Simulation summary

## sodium yttrium zirconium oxide NaYZr₂O₆ [P4/mmm], pressurized to 4 GPa
HSE06@PBE results
theoretical band gap: 4.52 eV

## GeSi₁₁ [R3]
LDA results
theoretical band gap: 0.27 eV